Computed values

1. β-NaFeO2-type magnesium silicon nitride, hydrogen in an interstitial position (H_i): r2SCAN with HSE06 band edges transition level above valence band (+1/-1) 3.35 eV, transition level below conduction band (+1/-1) 2.18 eV
2. indium gallium zinc oxide [R3m], cerium-on-zinc substitution (CeZn): HSE (remark: further charges may be stable) transition level above valence band (+2/+1) 2.12 eV, transition level below conduction band (+2/+1) 0.91 eV
3. boron nitride [P6_3/mmc], vacancy on the nitrogen sublattice (VN): DD-RSH-CAM (remark: The perfect crystal gains by a distortion that a defect or a carrier set off in another calculation, so it is probably unstable at 0 K, and these numbers are for the undistorted form; From another starting structure this defect rearranged the whole cell, so a lower form exists, its energies are upper limits, and its levels may be wrong) transition level above valence band (+1/0) 3.86 eV, transition level below conduction band (+1/0) 2.20 eV, transition level above valence band (0/-1) 4.97 eV, transition level below conduction band (0/-1) 1.10 eV
4. gamma-germanium nitride, oxygen-on-nitrogen substitution (ON): r2SCAN with HSE06 band edges (remark: further charges may be stable) transition level above valence band (+1/-1) 3.40 eV, transition level below conduction band (+1/-1) 0.04 eV